Simulation summary

| Formula | Space group | Case | Theory | Remark | Activation energy of diffusion with equilibrium vacancies (Nb-rich) [eV] | Activation energy of diffusion with equilibrium vacancies (C-rich) [eV] |
|---|---|---|---|---|---|---|
| NbC | Fm3̄m | Co diffusion via vacancies, on C's site, paired with a vacancy of C, rich limits set by the pure elements or spontaneous vacancies, ignoring other compounds | optB86b-vdW on r²SCAN geometries | the same calculation in r2SCAN missed its lab check; diffusion in real samples may be far faster | 2.37 | 2.49 |